First-principles data

Crystal & Space group & Theory & Result \\
\hline
K₂Li₂Se₄Si & Ibam & r²SCAN & maximum phonon frequency ω_max at the Gamma point (no NAC) 449 1/cm; Raman shift of the most intense peak 219 1/cm; scattering efficiency S of the strongest band at Raman shifts above 50 cm⁻¹ 367.5 10⁻⁹ per cm and steradian; differential Raman cross-section per unit volume summed over all non-LO lines above 50 cm⁻¹ 794.0 10⁻⁹ per cm and steradian; Raman peak area ratio A_strongest/A_total for non-LO modes above 50 cm⁻¹ 46 % \\
FKO₂Te & P2₁/m & r²SCAN & maximum phonon frequency ω_max at the Gamma point (no NAC) 828 1/cm \\